r²SCAN+rVV10 gives CuBSe2(101) covered by GaAs(110) a work per unit area to separate the interface into two free surfaces of 0.836 J/m², a closest atomic contact across the interface of 2.25 Å and an interfacial dipole of -0.0349 eV.